| Compound | Space group | System | Functional | Remark | Stiffness of the softest long-wavelength acoustic mode at a shear strain of 10.5% [GPa] |
|---|---|---|---|---|---|
| ZrS2 | P-3m1 | 1T polytype, in shear on (0001) along [-1100], other stresses relaxed | r2SCAN+rVV10 | the indices depend on the axes' setting, which may be turned 180° about c from the usual one | 0.8 |